Calculated properties

Q: What does vdW-DF-cx give for Ca3Cd2Cu2As4 [P-3m1]?
A: The calculated electronic band gap is 0.20 eV.